First-principles data

According to r2SCAN on r2SCAN+rVV10 geometries, intact adsorbed MeOH on α-quartz SiO2(0001) with 9.7 F per nm² (coverage 0.70 per nm²) has an adsorbate-induced vacuum level shift relative to the adsorbate-free surface of -0.67 eV.
According to r2SCAN on r2SCAN+rVV10 geometries, the adsorbed product of the step Hf(NMe2)3* → Hf(NMe2)2* + NMe2* (earlier: Hf(NMe2)4 dissociates at its bond to NMe2) on bare, unpassivated (101) surface of the anatase polymorph of TiO<sub>2</sub> (adsorbate coverage of 0.86 per nm²) (remark: the product may have lower forms) has an adsorbate-induced vacuum level shift relative to the adsorbate-free surface of -1.06 eV.
According to r2SCAN on r2SCAN+rVV10 geometries, the adsorbed product of the step Hf(NMe2)4 → Hf(NMe2)3* + NMe2* on bare β-Ga2O3(010) (coverage 0.73 per nm²) (remark: the surface is metastable, as it has a lower form; the product may have lower forms) has an adsorbate-induced vacuum level shift relative to the adsorbate-free surface of -1.55 eV.
At the r2SCAN on r2SCAN+rVV10 geometries level, the adsorbed product of the step O-H* + Si2Cl6 → O-Si(SiCl3)Cl2* + HCl (SiCl3 = trichlorosilyl) on In<sub>2</sub>O<sub>3</sub>(111) (bixbyite, hydroxylated, bridging OH: 3.4 nm⁻²) (adsorbate coverage of 0.56 per nm²) (remark: the product may have lower forms) shows an adsorbate-induced vacuum level shift relative to the adsorbate-free surface of 1.09 eV.
According to r2SCAN on r2SCAN+rVV10 geometries, intact adsorbed acetic acid on bare (110) face of In<sub>0.5</sub>Ga<sub>0.5</sub>As (adsorbate coverage of 0.69 per nm²) (remark: the alloy is an ordered stand-in) has an adsorbate-induced vacuum level shift relative to the adsorbate-free surface of -0.51 eV.
At the r2SCAN on r2SCAN+rVV10 geometries level, reacted trisilylamine (split into H7NSi3 (on N) and 2 × H (on Al)) on bare (10-10) face of AlN (adsorbate coverage of 1.08 per nm²) (remark: other products may be lower) shows an adsorbate-induced vacuum level shift relative to the adsorbate-free surface of 0.05 eV.
At the r2SCAN on r2SCAN+rVV10 geometries level, intact adsorbed tBuNH2 on a-HfO<sub>2</sub> with OH coverage of 6.7 nm⁻² (adsorbate coverage of 0.84 per nm²) (remark: one small patch, and a learned potential made the glass) shows an adsorbate-induced vacuum level shift relative to the adsorbate-free surface of -0.38 eV.
According to r2SCAN on r2SCAN+rVV10 geometries, reacted HBr (split into Br (with no bond to the surface) and H (on N)) on (10-10) surface of GaN with one NH<sub>2</sub> group bound to each outermost gallium atom and one hydrogen atom to each outermost nitrogen atom (adsorbate coverage of 1.01 per nm²) (remark: other products may be lower) has an adsorbate-induced vacuum level shift relative to the adsorbate-free surface of 0.97 eV.
At the r2SCAN on r2SCAN+rVV10 geometries level, reacted HBr (split into Br (with no bond to the surface) and H (on N)) on amorphous Si2N2O with 1.7 NH2, 3.4 OH and 3.4 NH per nm² (coverage 0.85 per nm²) (remark: one small patch, and a learned potential made the glass; the surface is metastable, as it has a lower form; other products may be lower) shows an adsorbate-induced vacuum level shift relative to the adsorbate-free surface of 1.09 eV.
According to r2SCAN on r2SCAN+rVV10 geometries, intact adsorbed acetic acid on hydroxyl-terminated alpha-Al<sub>2</sub>O<sub>3</sub>(1-102) with 4.1 terminal and 4.1 bridging OH groups per square nanometer (adsorbate coverage of 0.82 per nm²) (remark: a bond of the surface opens) has an adsorbate-induced vacuum level shift relative to the adsorbate-free surface of -0.40 eV.
At the r2SCAN on r2SCAN+rVV10 geometries level, reacted CF2 (turned into CHF2 (with H from the slab, on O)) on 4H-SiC(0001):OH (all top Si atoms singly terminated) (adsorbate coverage of 1.02 per nm²) (remark: an idealized termination; other products may be lower) shows an adsorbate-induced vacuum level shift relative to the adsorbate-free surface of 0.34 eV.
At the r2SCAN on r2SCAN+rVV10 geometries level, the adsorbed product of the step O-GaEt2* + H2O → O-GaEt(OH)* + C2H6 (earlier: GaEt3 binds at O-H and loses Et as C2H6) on amorphous InGaZnO4 with 6.9 OH per nm² (coverage 0.86 per nm²) (remark: one small patch, and a learned potential made the glass; the surface is metastable, as it has a lower form; the product may have lower forms) shows an adsorbate-induced vacuum level shift relative to the adsorbate-free surface of 0.05 eV.
At the r2SCAN on r2SCAN+rVV10 geometries level, intact adsorbed NH3 on Si(100)-(2×1), with one OH and one H on each dimer, and every OH on the same side of the row (coverage 0.85 per nm²) (remark: the surface is metastable, as it has a lower form) shows an adsorbate-induced vacuum level shift relative to the adsorbate-free surface of -0.13 eV.
At the r2SCAN on r2SCAN+rVV10 geometries level, the adsorbed product of the step O-H* + Ti(OiPr)4 → O-Ti(OiPr)3* + iPrOH on OH/H-terminated Ge(100)-(2×1) (one of each per dimer, all OH on the same side of the dimer row) (adsorbate coverage of 0.78 per nm²) (remark: the product may have lower forms) shows an adsorbate-induced vacuum level shift relative to the adsorbate-free surface of -0.41 eV.
At the r2SCAN on r2SCAN+rVV10 geometries level, intact adsorbed SiMe2(NMe2)2 on bare (110) face of InP (adsorbate coverage of 0.68 per nm²) shows an adsorbate-induced vacuum level shift relative to the adsorbate-free surface of -0.88 eV.
At the r2SCAN on r2SCAN+rVV10 geometries level, the adsorbed product of the step O-H* + AlMe2(OiPr) → O-AlMe(OiPr)* + CH4 on a-Ta<sub>2</sub>O<sub>5</sub> with OH coverage of 4.7 nm⁻² (adsorbate coverage of 0.79 per nm²) (remark: one small patch, and a learned potential made the glass; the surface is metastable, as it has a lower form; the product may have lower forms) shows an adsorbate-induced vacuum level shift relative to the adsorbate-free surface of 0.30 eV.